{"compound": "(0001) facet of hexagonal La₂O₃ bearing 10.0 hydroxyl (OH) groups per square nanometer", "system": "reaction Hf(NMe2)4 → Hf(NMe2)3* + NMe2* (Hf(NMe2)4 = tetrakis(dimethylamido)hafnium), 1.20 nm² cell", "method": "ωB97M-V//r²SCAN+rVV10", "remark": "not checked against measurements; the slab has a lower form; the surface has many forms, and lower ones may exist", "ΔE, separated reactants → adsorbed products [eV]": -1.44}
{"compound": "non-crystalline HfO₂ with 6.7 surface OH groups per square nanometer", "system": "reaction Hf(NMe2)4 → HfC8H24N4(H)* (in which the surface's O-H bond parts, with what it took from the surface in brackets; Hf(NMe2)4 = tetrakis(dimethylamido)hafnium) at a full inhibitor layer of 1-octanethiol (bound by OctSH + OH* → C8H17S* + H2O; 4.2 per nm²), less one molecule per cell,, 1.19 nm² cell", "method": "optB88-vdW//r²SCAN+rVV10", "remark": "not checked against measurements; one patch of a glass that a learned potential made", "ΔE, separated reactants → adsorbed products [eV]": -1.88}
{"compound": "bare Cu(111)", "system": "reaction Co(CO)3(NO) → Co(CO)3* + NO* at a full inhibitor layer of butanethiol (bound by BuSH → C4H9S* + ½ H2; 6.1 per nm²), less one molecule per cell,, 1.48 nm² cell", "method": "rev-vdW-DF2//r²SCAN+rVV10", "remark": "not checked against measurements", "ΔE, separated reactants → adsorbed products [eV]": 1.34}
{"compound": "non-crystalline Al₂O₃ with 7.2 surface OH groups per square nanometer", "system": "reaction Ru(acac)3 → Ru(acac)2* + acac* (Ru(acac)3 = tris(acetylacetonato)ruthenium), 2.22 nm² cell", "method": "HSE06-D3(BJ)//r²SCAN+rVV10", "remark": "not checked against measurements; one patch of a glass that a learned potential made; the slab has a lower form", "ΔE, separated reactants → adsorbed products [eV]": -0.39}
{"compound": "disordered RuO2 layer on Ru(0001), with 3.8 OH per nm² (a model of ruthenium's native oxide)", "system": "reaction Ru(EtCp)2 → C14H17Ru* + H* (by C-H scission; Ru(EtCp)2 = bis(ethylcyclopentadienyl)ruthenium) at a full inhibitor layer of bis(dimethylamino)dimethylsilane (bound by SiMe2(NMe2)2 + H* → SiC4H12N* + C2H7N; 1.9 per nm²), 1.57 nm² cell", "method": "rev-vdW-DF2//r²SCAN+rVV10", "remark": "not checked against measurements; its electronic state is in doubt; one patch of a glass that a learned potential made", "ΔE, separated reactants → adsorbed products [eV]": 2.22}
{"compound": "bare Co(0001) slab", "system": "reaction MoO2Cl2 → MoO2Cl* + Cl* at a full inhibitor layer of butylphosphonic acid (bound by BuPO3H2 → PC4H10O3* + ½ H2; 5.4 per nm²), 1.47 nm² cell", "method": "rev-vdW-DF2//r²SCAN+rVV10", "remark": "not checked against measurements; the inhibitors move aside, over an unknown barrier", "ΔE, separated reactants → adsorbed products [eV]": 1.82}
{"compound": "amorphous MoO₃ slab with a surface OH density of 4.1 per nm², modeling the native oxide on molybdenum", "system": "reaction [C2H5O]* + MoO2Cl2 → Cl* + [C2H5O]MoO2Cl at a full inhibitor layer of ethanol (bound by EtOH + OH* → C2H5O* + H2O; 3.4 per nm²), 1.46 nm² cell", "method": "rev-vdW-DF2//r²SCAN+rVV10", "remark": "not checked against measurements; one patch of a glass that a learned potential made", "ΔE, separated reactants → adsorbed products [eV]": -0.51, "overall reaction energy, separated reactants to separated products [eV]": 0.14}
{"compound": "wurtzite CoO(0001) with 5.7 bridging OH per nm² (a model of cobalt's native oxide), carrying the product of MoOF4 → MoOF3* + F*", "system": "reaction MoOF3* + H2 → MoHOF2* + HF, 1.40 nm² cell", "method": "HSE06-D3(BJ)//r²SCAN+rVV10", "remark": "not checked against measurements; its electronic state is in doubt; the precursor's own reaction is doubtful", "ΔE, separated reactants → adsorbed products [eV]": 1.38, "overall reaction energy, separated reactants to separated products [eV]": 1.21, "energy cost of desorbing the volatile by-product [eV]": -0.17}
{"compound": "Mo(110), with half a layer of O in threefold hollows (2×1)", "system": "reaction MoCl5 → MoCl4* + Cl* at a full inhibitor layer of (dimethylamino)trimethylsilane (bound by SiMe3(NMe2) → SiC3H9* + C2H6N*; 1.1 per nm²), 1.82 nm² cell", "method": "rev-vdW-DF2//r²SCAN+rVV10", "remark": "not checked against measurements; other bonds change too; the inhibitors move aside, over an unknown barrier", "ΔE, separated reactants → adsorbed products [eV]": -2.99}
{"compound": "bare (100) face of TiN", "system": "reaction C5H7N2* + H2 → IMe + H* at a full inhibitor layer of 1,3-dimethylimidazol-2-ylidene (bound by IMe → C5H7N2* + ½ H2; 3.4 per nm²), 1.78 nm² cell", "method": "RPBE//r²SCAN+rVV10", "remark": "r2SCAN+rVV10 missed its lab check on layers' densities and losses", "ΔE, separated reactants → adsorbed products [eV]": 0.35, "overall reaction energy, separated reactants to separated products [eV]": -0.53, "energy cost of desorbing the volatile by-product [eV]": -0.88}
{"compound": "H/Ge(100)-(2×1) at one H per dimer atom", "system": "reaction B2H6 → B2H5* + H* (with further changes of bonds), 1.28 nm² cell", "method": "optB88-vdW//r²SCAN+rVV10", "remark": "not checked against measurements; other bonds change too", "ΔE, separated reactants → adsorbed products [eV]": 1.32}
{"compound": "bare W(110) slab", "system": "reaction C4H11OSi* → CH3* + C3H8OSi* at a full inhibitor layer of methoxytrimethylsilane (bound by SiMe3(OMe) → SiC4H11O* + ½ H2; 2.7 per nm²), 1.48 nm² cell", "method": "rev-vdW-DF2//r²SCAN+rVV10", "remark": "r2SCAN+rVV10 missed its lab check on layers' densities and losses; other bonds change too; some of the layer's molecules broke further as it was packed; the products may lie far above their lowest places", "ΔE_rxn to the adsorbed products [eV]": -1.46}
{"compound": "model SiOCH: methylated a-SiO₂, 2.8 Si-CH₃ nm⁻², 1.4 OH nm⁻²", "system": "reaction AlH3(NMe3) → AlH3* + NMe3 (AlH3(NMe3) = trihydrido(trimethylamine)aluminium) at a full inhibitor layer of (dimethylamino)trimethylsilane (bound by SiMe3(NMe2) + H* → SiC3H9* + C2H7N; 0.7 per nm²), 1.45 nm² cell", "method": "ωB97M-V//r²SCAN+rVV10", "remark": "not checked against measurements; one patch of a glass that a learned potential made; the slab may have a lower form", "ΔE, separated reactants → adsorbed products [eV]": 0.20, "overall reaction energy, separated reactants to separated products [eV]": 0.59}
{"compound": "Si(100)-2×1 fully covered by H–Si–Si–NH₂ dimers with the same orientation along the row", "system": "reaction N-H* + Ru(dmbd)(CO)3 → N-Ru(CO)3(dmbd·H)* (Ru(dmbd)(CO)3 = tricarbonyl(2,3-dimethylbutadiene)ruthenium), 1.18 nm² cell", "method": "optB88-vdW//r²SCAN+rVV10", "remark": "not checked against measurements", "ΔE, separated reactants → adsorbed products [eV]": 0.32}
{"compound": "bare Ru(0001) slab", "system": "reaction [C6H15O3Si]* + HfCp2Me2 → Me* + [C6H15O3Si]Hf(C5H5)2Me* (HfCp2Me2 = bis(cyclopentadienyl)dimethylhafnium) at a full inhibitor layer of trimethoxy(propyl)silane (bound by Si(nPr)(OMe)3 → SiC6H15O3* + ½ H2; 1.9 per nm²), less one molecule per cell,, 1.57 nm² cell", "method": "optB88-vdW//r²SCAN+rVV10", "remark": "not checked against measurements", "ΔE, separated reactants → adsorbed products [eV]": -0.50}
{"compound": "rutile SnO₂(110), hydroxylated (terminal OH: 4.7 nm⁻², bridging OH: 4.7 nm⁻²)", "system": "reaction O-H* + HfCl4 → O-HfCl3* + HCl at a full inhibitor layer of (dimethylamino)trimethylsilane (bound by SiMe3(NMe2) + H* → SiC3H9* + C2H7N; 2.3 per nm²), less one molecule per cell,, 1.29 nm² cell", "method": "rev-vdW-DF2//r²SCAN+rVV10", "remark": "not checked against measurements; sensitive to the slab's thickness", "ΔE, separated reactants → adsorbed products [eV]": -0.78, "overall reaction energy, separated reactants to separated products [eV]": -0.66}
{"compound": "β-Si₃N₄(0001) surface terminated with 6.0 Si-H and 6.0 NH groups per nm²", "system": "reaction Si-H* + HfCp(NMe2)3 → Si-NMe2* + HfH(C5H5)(NMe2)2 (HfCp(NMe2)3 = (cyclopentadienyl)tris(dimethylamido)hafnium), 1.50 nm² cell", "method": "rev-vdW-DF2//r²SCAN+rVV10", "remark": "not checked against measurements", "ΔE, separated reactants → adsorbed products [eV]": -0.48, "overall reaction energy, separated reactants to separated products [eV]": 0.27, "energy cost of desorbing the volatile by-product [eV]": 0.76}
{"compound": "amorphous WO3 with 4.1 OH per nm² (a model of tungsten's native oxide), carrying the product of O-H* + Ru(C6H6)(chd) → O-Ru(C6H6)(chd·H)*", "system": "reaction Ru(C6H6)(chd·H)* + H2 → RuH(C6H6)* + chd·H2, 1.46 nm² cell", "method": "HSE06-D3(BJ)//r²SCAN+rVV10", "remark": "not checked against measurements; one patch of a glass that a learned potential made; other bonds change too; the gaseous product is hardly bound there", "ΔE, separated reactants → adsorbed products [eV]": 0.10}
{"compound": "GaN(0001) with every outermost Ga atom capped, 75% by OH and 25% by H₂O", "system": "reaction MoCl5 → MoCl5* (in which the surface's O-H bond parts), 1.05 nm² cell", "method": "optB88-vdW//r²SCAN+rVV10", "remark": "not checked against measurements; the polar slab has an unscreened field; the slab has a lower form", "ΔE, separated reactants → adsorbed products [eV]": -1.35}
{"compound": "clean (010) surface of orthorhombic NiSi (Pnma, b < a and b < c)", "system": "reaction Hf(NMe2)4 → C8H23HfN4* + H* (by C-H scission; Hf(NMe2)4 = tetrakis(dimethylamido)hafnium) at a full inhibitor layer of butanethiol (bound by BuSH → C4H9S* + H*; 4.4 per nm²), less one molecule per cell,, 1.13 nm² cell", "method": "rev-vdW-DF2//r²SCAN+rVV10", "remark": "not checked against measurements; a product has no bond to the surface, and might desorb; the inhibitors move aside, over an unknown barrier; the reference layer relaxed to a lower form; the slab has a lower form", "ΔE, separated reactants → adsorbed products [eV]": 1.01}
{"compound": "clean distorted cubic-phase TaN(100)", "system": "reaction MoO2Br2 → MoO2Br* + Br*, 1.54 nm² cell", "method": "rev-vdW-DF2//r²SCAN+rVV10", "remark": "not checked against measurements; a structure isn't fully relaxed; its electronic state is in doubt; other bonds change too; the ideal slab's distortion is peculiar to this cell", "adsorbed-product state energy with respect to the isolated reactants (with annealing of the surface) [eV]": -5.44}
{"compound": "(0001) face of 4H-SiC with a single hydrogen atom on every outermost silicon", "system": "reaction Si-H* + Ru(dmbd)(CO)3 → Si-Ru(CO)3(dmbd·H)* (Ru(dmbd)(CO)3 = tricarbonyl(2,3-dimethylbutadiene)ruthenium), 0.98 nm² cell", "method": "optB88-vdW//r²SCAN+rVV10", "remark": "not checked against measurements; on the hexagonally stacked one of this polytype's two terraces", "ΔE, separated reactants → adsorbed products [eV]": 1.07}
{"compound": "H/Si₀.₅Ge₀.₅(100)-(2×1) (two H per dimer, one on each atom)", "system": "reaction Si-H* + Hf(NMe2)4 → Si-NMe2* + HfH(NMe2)3 (Hf(NMe2)4 = tetrakis(dimethylamido)hafnium), 1.22 nm² cell", "method": "ωB97M-V//r²SCAN+rVV10", "remark": "not checked against measurements; one random arrangement of the alloy", "ΔE, separated reactants → adsorbed products [eV]": -0.25, "energy cost of desorbing the volatile by-product [eV]": 0.53}
{"compound": "bare Pt(111) slab", "system": "reaction Hf(NMe2)4 → C8H23HfN4* + H* (by C-H scission; Hf(NMe2)4 = tetrakis(dimethylamido)hafnium) at a full inhibitor layer of butylphosphonic acid (bound by BuPO3H2 → PC4H10O3* + ½ H2; 4.8 per nm²), less one molecule per cell,, 1.67 nm² cell", "method": "r²SCAN+rVV10", "remark": "not checked against measurements; other bonds change too; the reference layer relaxed to a lower form", "ΔE, separated reactants → adsorbed products [eV]": -3.23}
{"compound": "bare CoSi₂(111) with the surface stacking sequence Si/Co/Si", "system": "reaction Hf(NMe2)4 → Hf(NMe2)3* + NMe2* (Hf(NMe2)4 = tetrakis(dimethylamido)hafnium) at a full inhibitor layer of butanethiol (bound by BuSH → C4H9S* + H*; 3.6 per nm²), less one molecule per cell,, 1.10 nm² cell", "method": "optB88-vdW//r²SCAN+rVV10", "remark": "not checked against measurements", "ΔE, separated reactants → adsorbed products [eV]": 0.23}